{"compound": "aqueous TaO(OH)₂-OTaO(OH)₂ + H₃PO₄ reaction (Ta–O cleavage, Ta₂O₅ cluster model)", "system": "explicit solvation by 4 further H2O, 1 mol dm⁻³ etchant, mechanism in which the metal first coordinates the new ligand", "method": "PBE0-D3(BJ)/SMD//B3LYP-D4", "remark": "this method missed its lab check; the metal has fewer neighbors than in many solids, so may react far more easily than its film; the metal may hold too few waters; ωB97M-V's barriers on metals are below measured ones; forms with a further bridge, which can be much lower, were left out", "Gibbs free energy barrier at 25 °C (largest rise from the reactants or any preceding minimum) [kJ mol⁻¹]": 56.1, "log10 k (Eyring, per bond, k in s⁻¹, 25 °C, 1 M etchant)": 3.0}
{"compound": "breaking of the Ga-O bond in a cluster model of Ga₂O₃, GaCl₂(H₂O)-OGa(OH)₂(H₂O), on reaction with F⁻ in the aqueous phase", "system": "explicit solvation by 3 further H2O, 1 mol dm⁻³ etchant, mechanism in which the metal first coordinates the new ligand", "method": "LC-ωPBE-D3(BJ)/SMD//B3LYP-D4", "remark": "this method missed its lab check; the metal has fewer neighbors than in many solids, so may react far more easily than its film; the metal may hold too few waters; ωB97M-V's barriers on metals are below measured ones; forms with a further bridge, which can be much lower, were left out", "Gibbs free energy barrier at 25 °C (largest rise from the reactants or any preceding minimum) [kJ mol⁻¹]": 30.5, "log10 k (Eyring, per bond, k in s⁻¹, 25 °C, 1 M etchant)": 7.5}
{"compound": "aqueous Si-Si cleavage reaction between HF and the SiH₂(SiH₃)-SiH₃ cluster model of silicon", "system": "associative pathway, 6 additional explicit waters, etchant concentration 1 mol/L", "method": "ωB97M-V/SMD//B3LYP-D4", "remark": "this method missed its lab check", "Gibbs free energy barrier at 25 °C (largest rise from the reactants or any preceding minimum) [kJ mol⁻¹]": 104.3, "log10 k (Eyring, per bond, k in s⁻¹, 25 °C, 1 M etchant)": -5.5, "per-bond log_10(k_TST/L mol⁻¹ s⁻¹) at 25 °C in the dilute limit": -5.5}
{"compound": "reaction of the OH⁻ anion with Ti(OH)₃–OTi(OH)₃ (model compound for TiO₂) that cleaves the Ti–O linkage in water", "system": "explicit solvation by 4 extra waters, 1 molar etchant, hydrolytic mechanism", "method": "LC-ωPBE-D3(BJ)/SMD//B3LYP-D4", "remark": "this method missed its lab check; the metal has fewer neighbors than in many solids, so may react far more easily than its film; the metal may hold too few waters; ωB97M-V's barriers on metals are below measured ones; forms with a further bridge, which can be much lower, were left out", "Gibbs free energy barrier at 25 °C (largest rise from the reactants or any preceding minimum) [kJ mol⁻¹]": 38.0, "log10 k (Eyring, per bond, k in s⁻¹, 25 °C, 1 M etchant)": 6.1}
{"compound": "aqueous cleavage of the Si-Sb bond of SiH2(OH)-SbH2 (a cluster model of antimony-doped silicon) by F⁻ with NH4⁺", "system": "with 3 extra water molecules treated explicitly, 1 mol L⁻¹ preassembled etchant, via an associative pathway", "method": "LC-ωPBE-D3(BJ)/SMD//B3LYP-D4", "remark": "this method missed its lab check; the vibrations don't confirm a saddle", "Gibbs free energy barrier at 25 °C (largest rise from the reactants or any preceding minimum) [kJ mol⁻¹]": 40.2, "log₁₀(k_TST/s⁻¹) per bond (25 °C, [preassociated etchant] = 1 M)": 5.7}
{"compound": "the aqueous cleavage of the Si-O bond of Si(OH)2F-OSiH3 (a cluster model of SiO2) by H3PO4", "system": "4 further explicit waters, etchant at 1 mol/L, associative path", "method": "r²SCAN-D4/SMD//B3LYP-D4", "remark": "this method missed its lab check", "Gibbs free energy barrier at 25 °C (largest rise from the reactants or any preceding minimum) [kJ mol⁻¹]": 56.2, "log10 k (Eyring, per bond, k in s⁻¹, 25 °C, 1 M etchant)": 2.9}
{"compound": "the aqueous cleavage of the Si-F bond of Si(SiH3)3-F (a cluster model of silicon after a halogen's etch) by water", "system": "4 further explicit waters, in pure water, associative path", "method": "r²SCAN-D4/SMD//B3LYP-D4", "remark": "this method missed its lab check", "Gibbs free energy barrier at 25 °C (largest rise from the reactants or any preceding minimum) [kJ mol⁻¹]": 67.6, "per-bond log10 TST rate (rate in s⁻¹) in water alone at T = 25 °C": 1.0}
{"compound": "the aqueous cleavage of the B-O bond of B(OH)2-OSi(OH)3 (a cluster model of borosilicate glass) by acid hydrolysis with H3O⁺", "system": "2 further explicit waters, etchant at 1 mol/L, associative path", "method": "ωB97M-V/C-PCM//B3LYP-D4", "remark": "this method missed its lab check; probably too high, as the hydronium must stay beside the bond", "Gibbs free energy barrier at 25 °C (largest rise from the reactants or any preceding minimum) [kJ mol⁻¹]": 65.5, "log10 k (Eyring, per bond, k in s⁻¹, 25 °C, 1 M etchant)": 1.3}
{"compound": "aqueous cleavage of the Si-O bond of Si(C₆H₅)(OH)₂-OSiH₃ (a cluster model of a low-k film or a silane's monolayer) by water", "system": "in neat water with 3 additional explicit waters, associative route", "method": "LC-ωPBE-D3(BJ)/SMD//B3LYP-D4", "remark": "this method missed its lab check", "Gibbs free energy barrier at 25 °C (largest rise from the reactants or any preceding minimum) [kJ mol⁻¹]": 83.7, "per-bond log10 TST rate (rate in s⁻¹) in water alone at T = 25 °C": -1.9}
{"compound": "aqueous oxidation of the Ge-H bond of GeH₂(GeH₃)-H (a germanium cluster model) by H₂O₂ with HF", "system": "+3 explicit H2O, [preassociated etchant] = 1 M, one-step oxidation", "method": "ωB97M-V/C-PCM//B3LYP-D4", "remark": "this method missed its lab check; B3LYP-D4 and ωB97M-V disagree, so the saddle may be misplaced; probably too high, as this functional overestimates saddles with a long O-O bond; ωB97M-V's barriers for Ge and SiGe are far above those from measured etch rates", "Gibbs free energy barrier at 25 °C (largest rise from the reactants or any preceding minimum) [kJ mol⁻¹]": 167.0, "log₁₀(k_TST/s⁻¹) per bond (25 °C, [preassociated etchant] = 1 M)": -16.5}
{"compound": "Si–Si cleavage through NH₃-assisted water attack on SiH(SiH₃)F-SiH₃ (a molecular model of silicon) in aqueous solution", "system": "associative pathway, 3 additional explicit waters, etchant concentration 1 mol/L", "method": "LC-ωPBE-D3(BJ)/SMD//B3LYP-D4", "remark": "this method missed its lab check", "Gibbs free energy barrier at 25 °C (largest rise from the reactants or any preceding minimum) [kJ mol⁻¹]": 61.9, "log10 k (Eyring, per bond, k in s⁻¹, 25 °C, 1 M etchant)": 1.9}
{"compound": "the aqueous cleavage of the In-As bond of In(OH)2(H2O)-AsH2 (a cluster model of InAs) by acid hydrolysis with H3O⁺", "system": "4 further explicit waters, etchant at 1 mol/L, hydrolysis", "method": "PBE0-D3(BJ)/SMD//B3LYP-D4", "remark": "this method missed its lab check; the metal has fewer neighbors than in many solids, so may react far more easily than its film; the metal may hold too few waters; ωB97M-V's barriers on metals are below measured ones", "Gibbs free energy barrier at 25 °C (largest rise from the reactants or any preceding minimum) [kJ mol⁻¹]": 84.9, "log10 k (Eyring, per bond, k in s⁻¹, 25 °C, 1 M etchant)": -2.1}
{"compound": "the aqueous cleavage of the Si-Ge bond of SiH2(GeH3)-GeH3 (a cluster model of SiGe) by water", "system": "1 further explicit water, in pure water, direct path with no adduct", "method": "ωB97M-V/SMD//B3LYP-D4", "remark": "this method missed its lab check; ωB97M-V's barriers for Ge and SiGe are far above those from measured etch rates", "Gibbs free energy barrier at 25 °C (largest rise from the reactants or any preceding minimum) [kJ mol⁻¹]": 142.5, "per-bond log10 TST rate (rate in s⁻¹) in water alone at T = 25 °C": -12.2}
{"compound": "H₃O⁺ attack on SiH₂F-SiH₃ (a molecular model of silicon) in water with hydrolysis of the Si–Si bond", "system": "associative pathway, 3 additional explicit waters, etchant concentration 1 mol/L", "method": "DLPNO-CCSD(T)/CBS//B3LYP-D4 plus ωB97M-V/SMD solvation", "remark": "this method missed its lab check; probably too high, as the hydronium must stay beside the bond", "Gibbs free energy barrier at 25 °C (largest rise from the reactants or any preceding minimum) [kJ mol⁻¹]": 169.7, "log10 k (Eyring, per bond, k in s⁻¹, 25 °C, 1 M etchant)": -16.9}
{"compound": "aqueous Ti(OH)₃-OTi(OH)₃ + H₃PO₄ reaction (Ti–O cleavage, TiO₂ cluster model)", "system": "no further explicit waters, etchant at 1 mol/L, an alternative to the lowest path found, a path on which the metal first binds the new group", "method": "ωB97M-V/C-PCM//B3LYP-D4", "remark": "this method missed its lab check; the metal has fewer neighbors than in many solids, so may react far more easily than its film; the metal may hold too few waters; ωB97M-V's barriers on metals are below measured ones; forms with a further bridge, which can be much lower, were left out", "Gibbs free energy barrier at 25 °C (largest rise from the reactants or any preceding minimum) [kJ mol⁻¹]": 53.7}
{"compound": "Si–Si cleavage through H₃PO₄-assisted water attack on SiF₃-SiH₃ (a molecular model of silicon) in aqueous solution", "system": "associative pathway, 3 additional explicit waters, etchant concentration 1 mol/L", "method": "PBE0-D3(BJ)/SMD//B3LYP-D4", "remark": "this method missed its lab check", "Gibbs free energy barrier at 25 °C (largest rise from the reactants or any preceding minimum) [kJ mol⁻¹]": 114.8, "log10 k (Eyring, per bond, k in s⁻¹, 25 °C, 1 M etchant)": -7.3}